At the transition-state theory on r2SCAN+rVV10 level, the reaction [C5H14NSi]* + Ru(acac)3 → acac* + [C5H14NSi]Ru(acac)2* (Ru(acac)3 = tris(acetylacetonato)ruthenium) at a full inhibitor layer of (dimethylamino)trimethylsilane (bound by SiMe3(NMe2) → SiC5H14N* + ½ H2; 1.9 per nm²) on clean ruthenium (0001) surface (1.57 nm² cell, gas at 10 Pa) (remark: not checked against measurements; from a constrained structure, not a true saddle; with estimated vibrations) shows a log10 of the prefactor of the reaction from the adsorbed state in s⁻¹ (250 °C) of 8.6 and a log10 of the rate constant of the reaction from the adsorbed state in s⁻¹ (250 °C) of -25.2. At the transition-state theory on r2SCAN+rVV10 level, the reaction [CH3O]* + Mo(CO)6 → [CH3O]Mo(CO)5* + CO at a full inhibitor layer of trimethoxy(propyl)silane (bound by Si(nPr)(OMe)3 → SiC5H13O2* + CH3O*; 1.7 per nm²) on bare TiN(100) (1.78 nm² cell, gas at 10 Pa) (remark: not checked against measurements; an unconfirmed saddle; with estimated vibrations) shows a Arrhenius activation energy of the reaction from the adsorbed state (250 °C) of 1.08 eV, a log10 of the prefactor of the reaction from the adsorbed state in s⁻¹ (250 °C) of 13.1, a log10 of the rate constant of the reaction from the adsorbed state in s⁻¹ (250 °C) of 2.7, a log10 of the reverse rate constant in s⁻¹ (250 °C) of 8.8 and a log10 of the reaction probability per collision (250 °C) of -9.9. At the transition-state theory on r2SCAN+rVV10 level, the reaction O-H* + Cu(dmap)2 → O-Cu(dmap)* + Hdmap (Cu(dmap)2 = bis(1-dimethylamino-2-propoxo)copper) at a full inhibitor layer of (dimethylamino)trimethylsilane (bound by SiMe3(NMe2) + H* → SiC3H9* + C2H7N; 2.8 per nm²), less one molecule per cell, on non-crystalline SiO₂ with 4.1 surface OH groups per square nanometer (1.45 nm² cell, gas at 10 Pa) (remark: not checked against measurements; an unconfirmed saddle; one patch of a glass that a learned potential made; the slab has a lower form; with estimated vibrations) shows a Arrhenius activation energy of the reaction from the adsorbed state (250 °C) of 0.86 eV, a log10 of the prefactor of the reaction from the adsorbed state in s⁻¹ (250 °C) of 11.9, a log10 of the rate constant of the reaction from the adsorbed state in s⁻¹ (250 °C) of 3.7 and a log10 of the reaction probability per collision (250 °C) of -5.8. According to transition-state theory on optB88-vdW//r2SCAN+rVV10, the reaction C3H7O* → C3H6O + H* at a full inhibitor layer of isopropanol (bound by iPrOH → C3H7O* + ½ H2; 4.0 per nm²) on clean tungsten (110) surface (1.48 nm² cell) (remark: r2SCAN+rVV10 missed its lab check on layers' densities and losses; with estimated vibrations) has a log10 of the rate constant of the forward reaction in s⁻¹ (250 °C) of 3.5. At the rev-vdW-DF2//r2SCAN+rVV10 level, the reaction HfCp(NMe2)3 → C11H22HfN3* + H* (by C-H scission; HfCp(NMe2)3 = (cyclopentadienyl)tris(dimethylamido)hafnium) at a full inhibitor layer of butanoic acid (bound by nPrCOOH → C4H7O2* + ½ H2; 6.1 per nm²), less one molecule per cell, on clean copper (111) surface (1.48 nm² cell) (remark: not checked against measurements; a higher saddle may lie on the way; an unconfirmed saddle; the inhibitors move aside, over an unknown barrier) shows a transition-state energy (relative to the separated reactants) of 2.60 eV, an activation barrier (from the adsorbed state) of 3.12 eV and a shift of the transition-state energy by the inhibitor (inhibited less uninhibited surface, each at its best site) of 2.94 eV. According to optB88-vdW//r2SCAN+rVV10, trimethylindium adsorbed on a full inhibitor layer of butanethiol (bound by BuSH + OH* → C4H9S* + H2O; 3.3 per nm²) on amorphous HfO2 with 6.7 OH per nm² (1.19 nm² cell) (remark: not checked against measurements; one patch of a glass that a learned potential made) has a molecular adsorption energy (negative if bound) of -0.98 eV. According to transition-state theory on ωB97M-V//r2SCAN+rVV10, the reaction [C6H12BO2]* + Ru(tmm)(CO)3 → [C6H12BO2]Ru(tmm)(CO)2* + CO (Ru(tmm)(CO)3 = tricarbonyl(trimethylenemethane)ruthenium) at a full inhibitor layer of pinacolborane (bound by HBpin + H* → BC6H12O2* + H2; 1.7 per nm²) on amorphous Si3N4 with 4.3 NH2 and 4.3 NH per nm² (1.16 nm² cell, gas at 10 Pa) (remark: not checked against measurements; its edge-sharing tetrahedra may be unusually reactive; one patch of a glass that a learned potential made; the slab has a lower form; with estimated vibrations) has a log10 of the net rate per site in s⁻¹, ignoring competing reactions (150 °C) of -15.6, a log10 of the net rate per site in s⁻¹, ignoring competing reactions (250 °C) of -12.6 and a log10 of the net rate per site in s⁻¹, ignoring competing reactions (350 °C) of -10.6. At the transition-state theory on optB88-vdW//r2SCAN+rVV10 level, the reaction Ru(EtCp)(dmpd) → C14H19Ru* + H* (by C-H scission; Ru(EtCp)(dmpd) = (2,4-dimethylpentadienyl)(ethylcyclopentadienyl)ruthenium) on bare Co(0001) (0.84 nm² cell, gas at 10 Pa) (remark: r2SCAN+rVV10 missed its lab check on sticking probabilities; a lower, reacted state exists; crowded by its periodic images; the saddle may be that of another motion) shows a Arrhenius activation energy of the reaction from the adsorbed state (250 °C) of 0.51 eV, a log10 of the rate constant of the reaction from the adsorbed state in s⁻¹ (250 °C) of 8.0, a log10 of the reverse rate constant in s⁻¹ (250 °C) of 2.2 and a log10 of the reaction probability per collision (250 °C) of 0.0.